Simulation summary

Crystal; Symmetry; Theory; Magnetic moment [μB/atom]
La2Rh3Si5; Ibam; r²SCAN; 0.00
Zr₅Al₂C₆; P3̄m1; PBE; 0.00